Calculated properties

Within MACE-MPA-0 (machine-learned potential), a B dopant on a Si site in Zn2SiO4 in I-42d (1 in every 4 substituted) is found to have a substitution energy E_sub of 2.93 eV.